Simulation summary

Compound & Space group & Case & Method & Remark & On-site force constant (stiffest axis, with all other atoms held) [eV/Å²] & On-site force constant (middle axis, with all other atoms held) [eV/Å²] & On-site force constant (softest axis, with all other atoms held) [eV/Å²] \\
\hline
beta-Si$_3$N$_4$ & P6$_3$/m, No. 176 & nearest-neighbor Si$_{\mathrm{N}}$–Hf$_{\mathrm{Si}}$ pair, charge +3, Cs symmetry, atom: the defect's Si, with 4 N and 1 Si as neighbours & r2SCAN & further local modes may be missing & 52.0 & 31.3 & 22.9 \\